Crystal & Symmetry & Case & Method & Remark & Result \\
\hline
MgO & Fm-3m & in shear on (001) along [110], other stresses relaxed & r2SCAN meta-GGA & - & E$_{strain}$ at shear strain γ = 21% 180.4 meV/atom; E$_{strain}$ at shear strain γ = 24.5% 232.9 meV/atom; E$_{strain}$ at shear strain γ = 26.2% 259.1 meV/atom; E$_{strain}$ at shear strain γ = 28% 284.2 meV/atom \\
cubic Mo & Im$\bar{3}$m, #229 & under equibiaxial tensile strain in the (100) plane, relaxed along the normal & r2SCAN meta-GGA & - & strain energy at 0.8% biaxial strain 3.3 meV/atom; strain energy at 2% biaxial strain 20.4 meV/atom; strain energy at 4% biaxial strain 78.4 meV/atom; strain energy at 6% biaxial strain 167.7 meV/atom; strain energy at 8% biaxial strain 280.5 meV/atom; strain energy at 8.5% biaxial strain 312.8 meV/atom \\
cubic Ir & Fm$\bar{3}$m, #225 & under hydrostatic tension & r2SCAN meta-GGA & - & stored elastic energy at 0.8% mean normal strain 9.5 meV/atom; stored elastic energy at 2% mean normal strain 56.0 meV/atom; stored elastic energy at 4% mean normal strain 206.2 meV/atom; stored elastic energy at 6% mean normal strain 428.3 meV/atom \\
monoclinic Ga$_2$O$_3$ (gallium oxide) & C2/m, #12 & monoclinic β-gallia structure, b < c < a, β = 104°, isotropic in-plane tensile strain in (100), stress-free along the normal & r2SCAN meta-GGA & - & strain energy at 0.8% biaxial strain 1.0 meV/atom; strain energy at 2% biaxial strain 6.4 meV/atom; strain energy at 4% biaxial strain 24.7 meV/atom; strain energy at 6% biaxial strain 53.5 meV/atom \\
cubic Ni-Al compound NiAl & Pm$\bar{3}$m, #221 & under [211] uniaxial tensile stress & r2SCAN meta-GGA & - & elastic strain energy per atom under a tensile strain of 21.9% 177.2 meV/atom; elastic strain energy per atom under a tensile strain of 22.5% 183.1 meV/atom; elastic strain energy per atom under a tensile strain of 23.8% 196.1 meV/atom; elastic strain energy per atom under a tensile strain of 25% 208.4 meV/atom \\
Si & Fd-3m & in compression along [100], other stresses relaxed & r2SCAN meta-GGA & - & E$_{strain}$ at 12% compressive strain 108.9 meV/atom; E$_{strain}$ at 14% compressive strain 142.6 meV/atom; E$_{strain}$ at 16% compressive strain 178.5 meV/atom; E$_{strain}$ at 18% compressive strain 216.2 meV/atom; E$_{strain}$ at 20% compressive strain 254.8 meV/atom; E$_{strain}$ at 22% compressive strain 294.4 meV/atom \\
hexagonal Si$_3$N$_4$ & P6$_3$/m, #176 & β-Si$_3$N$_4$ structure, equibiaxial tensile strain in the (0001) plane, out-of-plane lattice relaxed & r2SCAN meta-GGA & - & strain energy at 0.8% biaxial strain 2.4 meV/atom; strain energy at 2% biaxial strain 15.0 meV/atom; strain energy at 4% biaxial strain 58.4 meV/atom; strain energy at 6% biaxial strain 127.5 meV/atom; strain energy at 8% biaxial strain 218.6 meV/atom; strain energy at 10% biaxial strain 327.9 meV/atom \\
cubic TiN (titanium nitride) & Fm$\bar{3}$m, #225 & under [111] uniaxial tensile stress & r2SCAN meta-GGA & past the first instability in r2SCAN & elastic strain energy per atom under a tensile strain of 32.5% 1098.2 meV/atom; elastic strain energy per atom under a tensile strain of 35% 1243.4 meV/atom; elastic strain energy per atom under a tensile strain of 37.5% 1392.4 meV/atom; elastic strain energy per atom under a tensile strain of 40% 1543.9 meV/atom; elastic strain energy per atom under a tensile strain of 42.5% 1696.9 meV/atom; elastic strain energy per atom under a tensile strain of 45% 1849.6 meV/atom \\
AlN (aluminum nitride) & P6$_3$mc, #186 & ordered alloy formed by replacing 1 out of every 8 N atoms with Si, wurtzite-type, uncharged Al$_8$N$_7$Si cell in space group P3m1, under pure shear stress along [$\bar{1}$2$\bar{1}$0] on (10$\bar{1}$0), remaining stresses relaxed & r2SCAN meta-GGA & - & E$_{strain}$ at shear strain γ = 21% 91.5 meV/atom; E$_{strain}$ at shear strain γ = 24.5% 122.7 meV/atom; E$_{strain}$ at shear strain γ = 26.6% 142.7 meV/atom; E$_{strain}$ at shear strain γ = 27.4% 149.6 meV/atom; E$_{strain}$ at shear strain γ = 28% 155.4 meV/atom; E$_{strain}$ at shear strain γ = 28.9% 163.5 meV/atom \\
Cu & Fm-3m & in shear on (001) along [100], other stresses relaxed & r2SCAN meta-GGA & - & E$_{strain}$ at shear strain γ = 1.4% 0.7 meV/atom; E$_{strain}$ at shear strain γ = 3.5% 3.9 meV/atom; E$_{strain}$ at shear strain γ = 7% 15.0 meV/atom; E$_{strain}$ at shear strain γ = 8.8% 22.3 meV/atom; E$_{strain}$ at shear strain γ = 10.5% 30.2 meV/atom; E$_{strain}$ at shear strain γ = 11.2% 33.4 meV/atom \\
TaN & P-6m2 & WC-type structure, in tension along [0001], other stresses relaxed & r2SCAN meta-GGA & - & elastic strain energy per atom under a tensile strain of 15% 481.3 meV/atom \\
GaN (gallium nitride) & P6$_3$mc, #186 & ordered alloy formed by replacing 1 out of every 8 Ga atoms with Fe, wurtzite phase, neutral Ga$_7$FeN$_8$ cell with P3m1 symmetry, under uniaxial tensile stress in the [0001] direction & r2SCAN meta-GGA & - & elastic strain energy per atom under a tensile strain of 1% 1.1 meV/atom; elastic strain energy per atom under a tensile strain of 2.5% 7.4 meV/atom; elastic strain energy per atom under a tensile strain of 5% 29.3 meV/atom; elastic strain energy per atom under a tensile strain of 7.5% 64.2 meV/atom; elastic strain energy per atom under a tensile strain of 10% 110.6 meV/atom; elastic strain energy per atom under a tensile strain of 12.5% 165.4 meV/atom \\
rhombohedral LiNbO$_3$ (lithium niobium oxide) & R3c, #161 & LiNbO$_3$-type crystal, [0$\bar{1}$11] shear loading on (01$\bar{1}$2), cell otherwise free to relax & r2SCAN meta-GGA & - & E$_{strain}$ at shear strain γ = 1.4% 0.5 meV/atom; E$_{strain}$ at shear strain γ = 3.5% 3.3 meV/atom; E$_{strain}$ at shear strain γ = 7% 12.9 meV/atom; E$_{strain}$ at shear strain γ = 10.5% 28.7 meV/atom; E$_{strain}$ at shear strain γ = 14% 49.8 meV/atom; E$_{strain}$ at shear strain γ = 15.8% 61.7 meV/atom \\
rhombohedral LiTaO$_3$ (lithium tantalum oxide) & R3c, #161 & LiNbO$_3$-type crystal, [$\bar{1}$100] shear loading on (0001), cell otherwise free to relax & r2SCAN meta-GGA & - & E$_{strain}$ at shear strain γ = 1.4% 0.6 meV/atom; E$_{strain}$ at shear strain γ = 3.5% 4.1 meV/atom; E$_{strain}$ at shear strain γ = 7% 16.4 meV/atom; E$_{strain}$ at shear strain γ = 10.5% 36.6 meV/atom; E$_{strain}$ at shear strain γ = 14% 63.1 meV/atom \\
Al2O3 & R-3c & corundum-type structure, in biaxial tension in (10-10), equal strains in the plane, free along its normal & r2SCAN meta-GGA & - & strain energy at 0.8% biaxial strain 1.8 meV/atom; strain energy at 2% biaxial strain 11.1 meV/atom; strain energy at 4% biaxial strain 42.6 meV/atom; strain energy at 6% biaxial strain 91.8 meV/atom; strain energy at 8% biaxial strain 155.4 meV/atom \\
cubic Ta & Im$\bar{3}$m, #229 & under hydrostatic tension & r2SCAN meta-GGA & past the first instability in r2SCAN & stored elastic energy at 20% mean normal strain 2467.2 meV/atom; stored elastic energy at 22% mean normal strain 2839.0 meV/atom \\
cubic Au & Fm$\bar{3}$m, #225 & fully relaxed (111)[$\bar{1}$$\bar{1}$2] shear deformation & r2SCAN meta-GGA & - & E$_{strain}$ at shear strain γ = 1.4% 0.1 meV/atom; E$_{strain}$ at shear strain γ = 3.5% 0.9 meV/atom; E$_{strain}$ at shear strain γ = 7% 4.1 meV/atom \\
CoSi2 & Fm-3m & fluorite-type structure, in tension along [100], other stresses relaxed & r2SCAN meta-GGA & run without spin, though a magnetic state lies lower at the highest stress & elastic strain energy per atom under a tensile strain of 1% 0.5 meV/atom; elastic strain energy per atom under a tensile strain of 2.5% 3.1 meV/atom; elastic strain energy per atom under a tensile strain of 5% 11.9 meV/atom; elastic strain energy per atom under a tensile strain of 7.5% 25.6 meV/atom; elastic strain energy per atom under a tensile strain of 10% 43.7 meV/atom; elastic strain energy per atom under a tensile strain of 12.5% 65.3 meV/atom \\
GaAs (gallium arsenide) & F$\bar{4}$3m, #216 & ordered alloy formed by replacing 1 out of every 8 As atoms with Sb, neutral Ga$_8$As$_7$Sb supercell, space group F$\bar{4}$3m, (111)[11$\bar{2}$] shear, all other stress components relaxed & r2SCAN meta-GGA & - & E$_{strain}$ at shear strain γ = 1.4% 0.7 meV/atom; E$_{strain}$ at shear strain γ = 3.5% 3.4 meV/atom; E$_{strain}$ at shear strain γ = 7% 12.7 meV/atom; E$_{strain}$ at shear strain γ = 10.5% 27.3 meV/atom; E$_{strain}$ at shear strain γ = 14% 46.5 meV/atom; E$_{strain}$ at shear strain γ = 17.5% 69.5 meV/atom \\
cubic Ge & Fd$\bar{3}$m, #227 & fully relaxed (110)[1$\bar{1}$0] shear deformation & r2SCAN meta-GGA & - & E$_{strain}$ at shear strain γ = 1.4% 0.6 meV/atom; E$_{strain}$ at shear strain γ = 3.5% 3.5 meV/atom; E$_{strain}$ at shear strain γ = 7% 14.2 meV/atom; E$_{strain}$ at shear strain γ = 10.5% 31.7 meV/atom; E$_{strain}$ at shear strain γ = 14% 55.2 meV/atom; E$_{strain}$ at shear strain γ = 17.5% 84.0 meV/atom \\
cubic GaP (gallium phosphide) & F$\bar{4}$3m, #216 & under [110] uniaxial tensile stress & r2SCAN meta-GGA & - & elastic strain energy per atom under a tensile strain of 15% 155.8 meV/atom; elastic strain energy per atom under a tensile strain of 17.5% 200.7 meV/atom; elastic strain energy per atom under a tensile strain of 20% 247.8 meV/atom; elastic strain energy per atom under a tensile strain of 22.5% 296.3 meV/atom; elastic strain energy per atom under a tensile strain of 25% 345.0 meV/atom; elastic strain energy per atom under a tensile strain of 27.5% 393.0 meV/atom \\
trigonal SiO$_2$ & P3$_1$21, #152 & α-quartz type, under purely uniaxial tensile stress along [0001] & r2SCAN meta-GGA & - & elastic strain energy per atom under a tensile strain of 1% 0.4 meV/atom; elastic strain energy per atom under a tensile strain of 2.5% 2.5 meV/atom; elastic strain energy per atom under a tensile strain of 5% 9.8 meV/atom; elastic strain energy per atom under a tensile strain of 7.5% 21.8 meV/atom; elastic strain energy per atom under a tensile strain of 10% 38.2 meV/atom; elastic strain energy per atom under a tensile strain of 12.5% 59.7 meV/atom \\